When the reaction O-SnBr3* + H2O → O-SnBr2(OH)* + HBr (co-reactant's ligand exchange; following O-H* + SnBr4 → O-SnBr3* + HBr; the grafted Sn is bonded to one O of the surface) on (101)-oriented alpha-cristobalite SiO2 with a silanol number of 4.9 OH/nm2 (all single silanols) (1.63 nm² supercell) is calculated with r²SCAN+rVV10 (remark: charges from the smooth valence density), the effective Bader charge at the TS geometry of the Sn atom taking part in the reaction is 2.09 e and the effective Bader charge at the TS geometry of the Br atom taking part in the reaction is -0.62 e.